First-principles data

r2SCAN meta-GGA gives monoclinic Pt2Rh2Mo (C2/m) a mean Bader charge on molybdenum atoms of 1.15 e, a mean Bader charge on rhodium atoms of -0.10 e and a mean Bader charge on platinum atoms of -0.48 e.

r2SCAN+rVV10 shifted to the HSE06 gap predicts that Na2InSn2Cl7 (Imm2) has a computed onset–gap separation (E_onset − E_gap) of 0.00 eV, a direct optical absorption onset E_onset at 10 μm⁻¹ of 3.18 eV, a linear absorption coefficient (direct transitions, 589 nm) of 0.00 per μm and a limiting efficiency of a 0.5-micrometre-thick solar cell based on the direct absorption spectrum of 9.0 %.

r2SCAN meta-GGA gives tetragonal MgScLa2O (P4/mmm) an interband contribution to ε_2 at 3 eV of 8.5 and an interband contribution to ε_2 at 5 eV of 3.4.

r2SCAN+U predicts that orthorhombic CrMnCuO4 (Imma) has a magnetic moment per atom of 0.86 μB per atom.

r2SCAN+U gives trigonal NpRbCsCl6 (P-31c) an E_hull of 41 meV/atom and a crystal density of 3.28 g/cm3.

r2SCAN meta-GGA predicts that monoclinic ZrCu2TeSe2 (C2/m) has an E_hull of 54 meV/atom, a crystal binding energy relative to isolated atoms of 4.24 eV/atom, a crystal density of 6.20 g/cm3 and a formation energy with SOC of -0.768 eV/atom.

r2SCAN+rVV10 gives trigonal Be2NaCs3Cl8 (P-3m1) a hole eff. mass (ab plane) of 16 mₑ and a c-axis hole effective mass of 4.3 mₑ.

r2SCAN meta-GGA predicts that monoclinic Gd2B5 (P2_1/c) has a bulk elastic modulus of 127 GPa.

r2SCAN meta-GGA predicts that orthorhombic ordered Sr0.5Ca0.5Pd (Amm2) has a colour parameter L* of 75, an a* coordinate in CIELAB color space of 2, a CIE b* of 5 and a C* of 5.

r2SCAN meta-GGA predicts that MgAu6Sn (P4/mmm) has a magnesium electric field gradient (V_zz) of -0.10 ×10²¹ V/m², a Mg-site field-gradient asymmetry parameter of 0.00, a magnitude of the Mg quadrupole coupling constant of 0.505 MHz, a highest ν_NQR(Mg) of 0.151 MHz, a tin electric field gradient (V_zz) of 4.03 ×10²¹ V/m² and a Sn-site field-gradient asymmetry parameter of 0.00.

HSE06 hybrid DFT predicts that Tb2Sn2O7 (Fd-3m) (remark: 4f levels left out) has a computed direct gap E_g^dir of 4.54 eV, a computed band gap with SOC of 4.52 eV and a computed smallest direct gap including spin–orbit coupling (SOC) of 4.52 eV.

r2SCAN meta-GGA predicts that rhombohedral Pt4Rh (R-3m) has a ⟨V_Bader⟩(Rh) of 13.7 Å^3 and a ⟨V_Bader⟩(Pt) of 15.4 Å^3.

r2SCAN meta-GGA gives Y3CuSe2 (C2/m) a bulk elastic modulus of 73 GPa.

r2SCAN meta-GGA predicts that monoclinic Co3Gd2Ge5 (C2/c) has a density of states at the Fermi level of 0.32 per eV per atom.

r2SCAN meta-GGA predicts that Sr2Cu3SnGe4 (P-4m2) has an interband contribution to ε_2 at 3 eV of 17 and an interband contribution to ε_2 at 5 eV of 7.6.

r2SCAN+rVV10 gives rhombohedral SnInCl3 (R3c) a volume of 29.5 Å³ per atom.